Calculated properties

* CoLiF₄ (space group P2₁/c, #14), +2% uniaxial strain along [100], other dimensions held: RPBE (remark: not the ground state) net moment 0.7 μB/atom
* CrN (space group I4/mmm): PBEsol net moment 0.0 μB/atom
* Ni₄Co₂FeMn (space group Pmm2, #25), +3.6% uniaxial strain along [001], other dimensions held: PBEsol net moment 1.4 μB/atom
* Ni2TiO4 (space group Fd-3m), at 10 GPa: PBEsol net moment 0.6 μB/atom